Computed values

W (110), bare, reaction Hf(OtBu)4 → C16H35HfO4* + H* (by C-H scission; Hf(OtBu)4 = tetrakis(tert-butoxo)hafnium) at a full inhibitor layer of trimethoxy(propyl)silane (bound by Si(nPr)(OMe)3 → SiC5H13O2* + CH2O* + ½ H2; 2.0 per nm²), 1.48 nm² of surface per supercell by r2SCAN+rVV10 (remark: an unconfirmed saddle; the inhibitors move aside, over an unknown barrier) → Bader partial charge on the reacting W atom in the transition-state structure 0.34 e, Bader partial charge on the reacting C atom in the transition-state structure -0.27 e, Bader partial charge on the reacting H atom in the transition-state structure -0.18 e